Computed values

Within ωB97X-D3(BJ), the gas-phase ligand exchange Ir(EtCp)(CO)2 + Al(CH3)3 → Ir(CH3)(CO)2 + Al(EtCp)(CH3)2 is found to have a bond length r(Ir–C) (reactant 1, reacting bond) of 2.23 angstrom, a Mayer bond order in reactant 1 of the Ir–C bond involved in the reaction of 1.79, a Hirshfeld partial charge on the Ir atom of the first reactant of 0.04 e, an Al–C bond length (reacting bond, second reactant) of 1.96 angstrom, a Mayer bond order in reactant 2 of the Al–C bond involved in the reaction of 1.05 and a q_Hirshfeld(Al) in reactant 2 of 0.59 e.
the product complex of the gas-phase protolysis Ir(MeCp)(cod) + N2H4 → Ir(NH2NH)(cod) + MeCpH (singlet; MeCpH: 1-methylcyclopentadiene, cod: 1,5-cyclooctadiene) was studied in ωB97X-D3(BJ), where its Ir-C bond length (bond that breaks during the reaction) equals 2.14 angstrom, its Mayer bond order (MBO) of the Ir–C bond cleaved during the reaction equals 1.41, its H-N bond length (bond that breaks during the reaction) equals 4.23 angstrom, its Mayer bond order (MBO) of the H–N bond cleaved during the reaction equals 0.00, its separation of the iridium and nitrogen atoms between which the reaction forms a bond equals 2.05 angstrom and its iridium-nitrogen bond order from Mayer analysis for the bond that the reaction forms equals 1.28.